Calculated properties

* tetragonal PdIr2Y3 (space group #123): GGA-PBEsol formation energy -0.80 eV per atom
* hexagonal Al3ZnTi3Si2 (space group #189): DFT-LDA formation energy -0.47 eV per atom
* cubic AuSrBaP (space group #216): MACE-MPA-0 (machine-learned potential) formation energy -0.87 eV per atom
* Mg4Te3Se (space group Amm2): BEEF-vdW formation energy -0.95 eV per atom
* trigonal Cd2KRbSb2 (space group #164): PET-OMAD-S (machine-learned potential) formation energy -0.37 eV per atom
* Cs2Li4PSb (space group Pmm2): PET-MAD-S 1.6 (machine-learned potential) formation energy -0.67 eV per atom
* monoclinic PbZnCu2O4 (space group #12): r2SCAN-L (remark: doubtful: it includes the strain energy of another functional's geometry) formation energy -0.96 eV per atom
* orthorhombic InAl3O4Cl4 (space group #42): rVV10 formation energy -2.26 eV per atom
* orthorhombic CuPdRhHf (space group #47): GGA-PBEsol formation energy -0.71 eV per atom
* La2Rh3Ni (space group R-3m): optB86b-vdW formation energy -0.65 eV per atom
* tetragonal In2TeSe (space group #99): DFT-LDA formation energy -0.35 eV per atom
* trigonal AgAu (space group #164): optPBE-vdW formation energy -0.02 eV per atom; vs experiment: Ag0.5Au0.5 (alloy, Fm-3m): formation enthalpy = -0.95 kcal/mol, or -0.0412 eV/atom (solid solution)
* YAg2Si2 (space group I4/mmm): r²SCAN formation energy -0.43 eV per atom
* tetragonal CdAuCuSiTe4 (space group #82): SCAN+rVV10 formation energy -0.15 eV per atom
* orthorhombic InB4N5 (space group #44): HSE formation energy -0.59 eV per atom
* monoclinic HfZnNa2SeS3 (space group #8): GGA-PBEsol formation energy -1.09 eV per atom